Within the study of a defect (r2SCAN, against HSE06's band edges), interstitial Ni ($\mathrm{Ni_{i}}$) in AgCuHgSiSe$_{4}$ (I-4, no. 82) is found to have an energy of formation of the defect with the Fermi energy at the gap centre, in the growth limit that favours it of 1.15 eV.

Within the study of a defect (r2SCAN, along one configuration coordinate), Cd at the Al position ($\mathrm{Cd_{Al}}$) in dmitryivanovite (CaAl$_{2}$O$_{4}$) is found to have a full width at half height of the defect luminescence band at 300 K of 0.79 eV and a HR factor of the defect of 28.9.